Computed values

formula; symmetry; method; result
YCuSe₂; P2/m; r²SCAN; "gap slope with pressure -52.3 meV/GPa; theoretical gap slope with log volume 3.09 eV; hydrostatic bulk modulus 59.0 GPa"
BaO₃; Aea2; r²SCAN; "gap slope with pressure 78.7 meV/GPa; theoretical gap slope with log volume -3.86 eV; theoretical least direct gap slope with log volume -3.86 eV; hydrostatic bulk modulus 49.1 GPa"
C₁₄H₁₀AgN₅O₃S₂; P2/c; r²SCAN+rVV10; "gap slope with pressure -149 meV/GPa; theoretical gap slope with log volume 2.30 eV; theoretical least direct gap slope with log volume 3.13 eV; hydrostatic bulk modulus 15.4 GPa"
Bi₃O₅; P-1; r²SCAN; "gap slope with pressure 23.9 meV/GPa; theoretical gap slope with log volume -1.59 eV; hydrostatic bulk modulus 66.6 GPa"